First-principles data

wurtzite gallium mononitride [#186], complex formed by a F interstitial and a Cd dopant on a Ga site, charge -1, spin 1/2, about C1 symmetry, nucleus: Ga with 4 N at 1.96 to 2.02 Å and 1 F at 1.99 Å, 2.02 Å from the atom with the most spin by DD-PBE0 on HSE06 geometries (remark: the isotropic part lacks core polarization) -> isotropic hf interaction constant a of ⁶⁹Ga -58.8 MHz, ⁶⁹Ga anisotropic hyperfine parameter b (A∥ = a + 2b) -1.35 MHz